Calculated properties

Within RPBE//rev-vdW-DF2, the reaction Hf(N(CH3)2)CpN* → HfCpN* + N(CH3)2* on Hf/N-terminated HfN(100) (remark: this method puts whole depositions too far uphill) is found to have a reaction energy E_rxn, non-interacting separate adsorbates of 0.56 eV. Within r2SCAN on r2SCAN+rVV10 geometries, the reaction Si-C + HBr → Si-Br + H-C of one molecule with one Si-C bond in hydrogenated amorphous silicon carbide (SiC:H) with 42% H (modelled as Si40C44H60) (at one 1.89 Å bond picked for a low product, with the attacked Si bonded to 4 C, and the leaving C to 1 H and 3 Si at angles of 84°, 113° and 116° to the bond) (remark: the same calculation in r2SCAN+rVV10 missed its lab check on reaction energies; the glass is a bond-switching model) is found to have an energy of reaction from the separated gas molecule and glass, negative when energetically favored of -1.14 eV. SiCl₂CH₃* → SiClCH₃* + Cl* on the Ni/Si-terminated NiSi(010) surface (lattice parameters b < a < c) was studied in optB88-vdW//rev-vdW-DF2 (remark: not checked against measurements), where its reaction energy E_rxn, non-interacting separate adsorbates equals -0.54 eV. the reaction cyclo[C(CH3)(SiH2)CHCHCHCH]* → (MeCp)* + SiH2* on Si-terminated HfSi(210) (axes b < c < a) was studied in r2SCAN+rVV10//rev-vdW-DF2 (remark: not checked against measurements), where its reaction energy E_rxn, non-interacting separate adsorbates equals -0.85 eV.